DFT results

DFT-r2SCAN predicts that a Zn atom (bonded to 4 O; 3.80 Å from the defect) at interstitial H (charge -1; as a hydroxyl; nearest metals Ga at 2.5 Å, Ga at 2.7 Å, In at 2.7 Å, Ga at 3.3 Å and Zn at 3.3 Å) in InGaZnO4 in a low-density amorphous state at 5.24 g/cm³ (remark: such values missed their lab check; a learned potential made the glass; metals trap two of the electrons, and in HSE06 such forms are almost never as stable as charge +1; includes a lasting rearrangement of the glass) has a quadrupole coupling C_Q of ⁶⁷Zn of 39.9 MHz and a field-gradient asymmetry η of 0.42.